Calculated properties

HSE06 ΔSCF predicts that a Si atom (bonded to 1 H at 1.78 Å and 4 C at 1.90 to 1.95 Å; bonded to the added H; 6.8 Å into the 4H-SiC from the interface) at interstitial H (charge -1; 6.8 Å into the 4H-SiC from the interface) in a stack of nitrided SiO2 on 4H-SiC(11-20) (remark: atoms' shifts narrowly missed their lab check; one small model of the interface; the frozen core made Si's shifts 12% too large in test molecules) has a Si 2p core-level shift relative to the same atom in the defect-free structure of -0.57 eV.